Calculated properties

The scandium-vacancy pair (Sc_Al–V_Al) in AlN (most stable geometry for each charge state) was studied in DD-r2SCAN (remark: not checked against measurements), where its defect relaxation volume in charge state -1 at EF = E_VBM equals 10.3 Å^3, its relaxation volume for q = -1, EF at the CBM equals 3.2 Å^3, its strain derivative of the defect formation energy, dE_f/dε, for biaxial tension in the (001) plane, q = -1, EF at the VBM equals -447 meV/%, its strain derivative of the defect formation energy for uniaxial stress along [100] (tensile strain positive), charge state -1, EF at the VBM, minimum over defect orientations equals -159 meV/% and its max ∂E_form/∂ε for [100] uniaxial stress, tension positive, maximum taken over orientations, charge state q = -1, εF = VBM equals -159 meV/%.
Within HSE06 hybrid DFT, an indium antisite on the phosphorus site (In_P) in InP (most stable geometry for each charge state) (remark: the spin is unsure) is found to have a donor level (+/0) above Ev of 0.72 eV, a shift per unit pressure of the (+1/0) defect level measured from the valence band edge, ET − EV of -10 meV/GPa and a pressure coefficient of the energy separation from the (+1/0) level up to the CBM of 99 meV/GPa.
Within binary-encounter-Bethe (BEB) theory on G0W0 levels//ωB97X-D3(BJ), gaseous CoOI2 (name: diiodooxocobalt) (remark: not checked against measurements; a ground state's spin is unsure) is found to have a 10 eV total electron ionisation (EI) cross-section of 0.0794 Å², a 12 eV total electron ionisation (EI) cross-section of 1.07 Å², a 15 eV total electron ionisation (EI) cross-section of 3.37 Å², a 20 eV total electron ionisation (EI) cross-section of 6.66 Å², a 30 eV total electron ionisation (EI) cross-section of 10.9 Å² and a 50 eV total electron ionisation (EI) cross-section of 14.0 Å².
layered hexagonal (held flat) Al0.75Sc0.25N with O on 6.25% of the anion sites and compensating vacancies on 2.08% of the cation sites (clamped to the wurtzite phase's (0001) plane at +3% biaxial strain, one quasi-random Al35Sc12N45O3 cell) was studied in HSE06 on r2SCAN+rVV10 geometries (remark: this method missed its lab check), where its calculated band gap Eg (counting any defect levels) equals 3.20 eV.
Cobalt incorporated on the titanium sublattice (Co_Ti) in antiferrodistortive SrTiO3 (charge state 0, total spin 1/2, approximate point group C1) was studied in HSE06 hybrid DFT (remark: some of the distortion may be the host's own), where its summed spin population Σρ(Co) equals 1.01 electrons, its summed spin population Σρ(O) equals -0.01 electrons, its summed spin population Σρ(Sr) equals 0.01 electrons and its summed spin population Σρ(Ti) equals -0.01 electrons.
Within r2SCAN meta-GGA, the tellurium-oxygen pair (Te_Si–O_i) in Si (spin-polarized, total moment 1 μB at charge state +1 and 0 μB at charge state 0) (remark: depends on the cell's size; this method missed its lab check) is found to have a donor level (+/0) above Ev of 0.69 eV and a donor level (+/0) below Ec of 0.08 eV.
Within rev-vdW-DF2, the reaction Cu(Me-amd)* → Cu* + Me-amd* on Al-terminated θ-CuAl2(001) precovered with 6.8 CH3 per nm² (1.46 nm² cell, Me-amd: N,N'-dimethylacetamidinate) (remark: this method missed its lab check on clean surfaces' barriers; the surface itself rearranges; the layer rearranges into a higher form than its reference, and a lower one may exist; the saddle has no imaginary mode on a rigid slab) is found to have a forward activation barrier from the adsorbed reactant of 0.21 eV.
Within r2SCAN+rVV10, the reaction O-H* + O-Sn(OMe)3* → (O)2Sn(OMe)2* + MeOH (later ligand exchange; following O-H* + Sn(OMe)4 → O-Sn(OMe)3* + MeOH; the grafted Sn is bonded to one O and one OH of the surface) on amorphous SiO2 surface with 4.1 OH groups per square nanometer (calculated in a cell of 1.45 square nanometers) (remark: not checked against measurements; one patch of a glass that a learned potential made) is found to have an energy of reaction including desorption of the gaseous product of 0.82 eV, a ΔE_rxn to the separated products at the best site found of 0.67 eV, a ΔE_rxn to the adsorbed products, prior to product desorption of -0.11 eV and a desorption energy of the gas-phase product of 0.92 eV.
The complex formed by gallium incorporated on the silicon sublattice and vanadium incorporated on the silicon sublattice in 4H-SiC (most stable geometry for each charge state) was studied in HSE06 hybrid DFT (remark: not checked against measurements), where its formation enthalpy change ΔHf of the defect (q = -1, EF = E_VBM) at -1.5% hydrostatic volumetric strain equals 182 meV, its formation enthalpy change ΔHf of the defect (q = -1, EF = E_VBM) at +1.5% hydrostatic volumetric strain equals -178 meV, its E_form(ε_biax = -2%) − E_form(ε_biax = 0), (001) plane, q = -1, EF = EV equals 420 meV, its E_form(ε_biax = +2%) − E_form(ε_biax = 0), (001) plane, q = -1, EF = EV equals -609 meV, its formation energy at -1% strain under [100] uniaxial stress relative to the unstrained crystal, charge state -1, energetically most favourable orientation, Fermi level at the valence band maximum equals 20 meV and its formation energy at +1% strain under [100] uniaxial stress relative to the unstrained crystal, charge state -1, energetically most favourable orientation, Fermi level at the valence band maximum equals -146 meV.
Within HISS, the calcium-hydrogen pair (Ca_Ga–H_i) in beta-Ga2O3 (space group C2/m) (Ga site with 6 O ligands, mean bond length 2.00 Å, net spin moment 1 μB when the charge is +1 and 0 μB when it is 0) (remark: such values missed their lab check) is found to have a photoluminescence linewidth at 0 K for recombination of a conduction-band electron with the defect in charge state +1 of 0.59 eV.
An O atom (bonded to 1 In and 2 Ga at 1.83 to 2.09 Å) in amorphous In-Ga oxide (In:Ga = 3:1) (defect-free, quenched sample 7) was studied in LAK on r2SCAN geometries (remark: such values missed their lab check; a learned potential made the glass), where its ¹⁷O NMR quadrupolar coupling parameter C_Q equals 4.79 MHz.
Within DD-PBE0 on HSE06 geometries, the fluorine-nitrogen pair (F_O–N_O) in HfZrO4 (space group Pc) (polar orthorhombic phase, Hf and Zr in alternate (001) planes, charge -1, spin 1/2, on the O site with 1 Hf and 2 Zr at a mean 2.11 Å and the O site with 2 Hf and 2 Zr at a mean 2.19 Å, about C1 symmetry, nucleus: F with 2 Zr at 2.17 to 2.33 Å and 1 Hf at 2.25 Å, part of the defect, 2.17 Å from the atom with the most spin) is found to have a ¹⁹F isotropic hfc constant of -3.08 MHz, a ¹⁹F dipolar hyperfine coupling T (A∥ = A_iso + 2T) of 8.56 MHz and a spin-up minus spin-down electron count in the atom's Voronoi cell of 0.017 electrons.